Task: estimate the r2SCAN+SOC result for a (100) slab of tetragonal TaGeSb (space group P4/nmm, no. 129) (9.3 Å thick film).
Answer: workfunction 4.5 eV

Task: estimate the DFT-LDA result for orthorhombic K2MgH3F (space group Immm, no. 71).
Answer: hole eff. mass (directional harmonic avg.) 1.500 m_e

Q: What does vdW-DF give for the neutral point defect Pd_i in tetragonal PdTl2F5 (space group P4/mmm, no. 123) (32 atoms per supercell)?
A: The N(E) within ~0.4 eV of EF is 0.284 states/eV per atom.

Q: What does PET-OMat-S (machine-learned potential) give for rhombohedral Ba3Mg2In7 (space group R-3m, no. 166)?
A: The elastic tensor component C44 is 20.18 GPa, the Poisson's ratio (Voigt–Reuss–Hill average) is 0.199, the longitudinal sound speed in the polycrystalline material is 3.366 km/s, the isotropic aggregate VS is 2.064 km/s and the ΘD (elastic) is 217.2 K.

Task: estimate the r2SCAN meta-GGA result for Al substituting for Zn (site 4 of 5) in ZnO (space group P3m1) (1 in 15).
Answer: cell parameter a 3.223 Å, unit-cell parameter c 13.11 Å, mean distance between the dopant and its 4 nearest neighbours 1.795 Å and relative variation of the volume per atom -0.080 %

Q: What does HISS give for the (110) surface of LaCN2F (space group P21/m) (9.4 Å film)?
A: The IP is 6.4 eV.

Q: What does DFT (PBEsol) give for the neutral point defect Se_Sn (next to 5 S and 1 Se) in a sheet of Sn3S4Se2 (27 atoms per supercell)?
A: The computed largest energy gap near the Fermi level is 1.064 eV and the computed energy of the lowest unoccupied state relative to the highest occupied state is 1.064 eV.

Task: estimate the HSE06 hybrid DFT result for a (010) slab of orthorhombic Pd5Ag (space group Cmmm, no. 65) (5.9 Å thick film) (remark: doubtful: it includes the strain energy of another functional's geometry).
Answer: specific surface energy 1.5 J m⁻²

Q: What does PET-MAD-S 1.6 (machine-learned potential) give for tetragonal Ti4MoN4 (space group I4/m, no. 87) (remark: without LO-TO splitting)?
A: The highest phonon wavenumber at q = 0 (without LO–TO splitting) is 624 cm⁻¹.

Task: estimate the SevenNet-l3i5 (machine-learned potential) result for the (110) surface of TiPdNiAl (space group F-43m) (10.6 Å film).
Answer: specific surface energy 1.3 J m⁻²

Q: What does r2SCAN+D3(BJ) give for a two-dimensional structure of Janus SnSSe (layer count 3)?
A: The effective mass of electrons is 0.35 m_e.

Q: What does DFT (PBEsol) give for a (100) slab of tetragonal HfTi2Al2 (space group P4/mbm, no. 127) (11.1 Å thick film)?
A: The workfunction is 3.9 eV.

Q: What does optB88-vdW give for Br substituting for Te (3-fold site) in AsTe2 (space group C2/m) (1 in 24)?
A: The computed energy of the lowest unoccupied state relative to the highest occupied state is 0.000 eV.

Q: What does optB88-vdW give for tetragonal LaSc5Rh4 (space group P4/mmm, no. 123) (remark: doubtful: it includes the strain energy of another functional's geometry)?
A: The E_form is -0.9 eV atom⁻¹.

Task: estimate the HISS result for a (010) slab of monoclinic Au4Cu2Zn3 (space group C2/m, no. 12) (3.8 Å thick film) (remark: doubtful: it includes the strain energy of another functional's geometry).
Answer: specific surface energy 1.2 J m⁻²

Q: What does DFT (PBEsol) give for a (010) slab of monoclinic Mg2Zn3Al2 (space group C2/m, no. 12) (10.2 Å thick film)?
A: The N(E) within ~0.2 eV of EF is 0.427 states/eV per atom.

Task: estimate the r2SCAN+D3(BJ) result for a (001) slab of orthorhombic ordered Hf0.5Zr0.5N (space group Pmmn, no. 59) (16.3 Å thick film).
Answer: specific surface energy 2.6 J m⁻²

Task: estimate the HLE17 result for FrAg3S2 (space group P-3m1).
Answer: median of the optical transition energies 5.793 eV

Q: What does r2SCAN meta-GGA give for a (110) slab of cubic TiTcCoSn (space group F-43m, no. 216) (4.3 Å thick film) (remark: doubtful)?
A: The net spin moment is 0.3 Bohr magnetons per atom.

Task: estimate the r2SCAN+SOC result for Ti substituting for Hf in CaHfIr (space group P4/nmm) (1 in 8).
Answer: substitution energy 0.2 eV

Task: estimate the r2SCAN meta-GGA result for a (10-10)-oriented slab of Sc3Ru2Ir (parent-cubic {211} orientation, thickness of about 8 Å, with replacement of the outermost iridium by cobalt).
Answer: net spin moment 0.1 Bohr magnetons per atom

Task: estimate the DFT (PBEsol) result for tetragonal YIr4Ge6 (space group I-42m, no. 121).
Answer: average volume per atom 18 Å^3/atom

Task: estimate the r2SCAN meta-GGA result for orthorhombic NiCu (space group Pnma, no. 62).
Answer: N(E) within ~0.4 eV of EF 0.830 states/eV per atom, spin polarisation near the Fermi level -60.01 % and maximum site-projected spin moment 0.632 μB

Q: What does r2SCAN-L give for tetragonal LaRhAl5 (space group P4/mmm, no. 123)?
A: The N(E) within ~0.4 eV of EF is 0.292 states/eV per atom.

Task: estimate the HSE06 hybrid DFT result for trigonal PtPd2Te6 (space group P-3m1, no. 164).
Answer: N(E) within ~0.4 eV of EF 0.373 states/eV per atom

Task: estimate the DFT (PBEsol) result for B2PAs (space group Cm) (under +1.2% of biaxial strain in the (10-10) plane ({211} on the underlying cubic axes)).
Answer: cell parameter a 5.675 Å, length of lattice vector b 3.327 Å and unit-cell parameter c 5.751 Å

Q: What does DFT (PBEsol) give for the (101) surface of Nb2Cu (space group I4/mcm) (5.7 Å film)?
A: The workfunction is 4.2 eV.

Task: estimate the SevenNet-0 (machine-learned potential) result for hexagonal Sc4InSnC2 (space group P-6m2, no. 187).
Answer: E_form -0.7 eV atom⁻¹

Task: estimate the MGGAC result for monoclinic ordered CuAl0.5Ga0.5SeTe (space group C2, no. 5) (remark: doubtful).
Answer: effective mass of electrons 0.20 m_e

Task: estimate the r2SCAN meta-GGA result for a (001) slab of tetragonal KTlCl4 (space group I41/a, no. 88) (11.3 Å thick film).
Answer: computed energy band gap 3.0 eV

Task: estimate the r2SCAN meta-GGA result for CaLaNiCu (space group Amm2).
Answer: E_form -0.2 eV atom⁻¹

Task: estimate the r2SCAN+D3(BJ) result for triclinic ordered Ta0.5Nb1.5SnO6 (space group P1, no. 1).
Answer: E_form -2.6 eV atom⁻¹